DFT results

| compound | case | functional | distance from O to Si (the 3 nearest Si) [Å] | stretching force constant between O and Si (the 3 nearest Si) [eV/Å²] | distance from O to Si (the 4th nearest Si) [Å] | stretching force constant between O and Si (the 4th nearest Si) [eV/Å²] |
|---|---|---|---|---|---|---|
| 4H-silicon carbide | O replacing C, 4H polytype, +2 charge state at the carbon h site | DFT-PBEsol | 2.00 | -1.6 | 2.02 | -1.8 |